DFT results

GGA-PBEsol gives a (10-10) film of V6Au (about 10 Å thick ({541} on the underlying cubic axes), with Mn for the outermost V) a ⟨d_NN⟩ of 2.392 Å, a vertical distance between the top and bottom atoms of 8.389 Å and a substituent–host NN distance in the slab of 2.128 Å.
HSE06 gives an ordered In₀.₈Al₀.₂P₀.₄Sb₀.₆(010) slab (Imm2, No. 44) (4.4 Å film) an EA of 3.84 eV.
TM predicts that a (001)-oriented surface of Hf-Pd-Au compound HfPd₂Au₆ (C2/m, No. 12) (12.3 Å film) has a density of states N(E) averaged over approximately E_F ± 0.2 eV of 0.377 states/eV per atom.
HSE06 predicts that an ordered Sn₀.₅Ge₀.₂₅Si₀.₂₅(001) slab (P2₁/m, No. 11) (20.9 Å film, hydrogen-capped) has an EA of 3.85 eV.